Simulation summary

According to GFN1-xTB (tight binding), Ti2V3C4 (space group C2/m) has an atomic volume of 10 Å³ per atom.
According to LDA, beta-BaZrP2O8 has an atomic volume of 14 Å³ per atom.
According to PBEsol, Sc3RhGa2 (space group P4/mmm) has an atomic volume of 18 Å³ per atom.
At the r²SCAN level, TiNbMo4 (space group F-43m) shows an atomic volume of 17 Å³ per atom.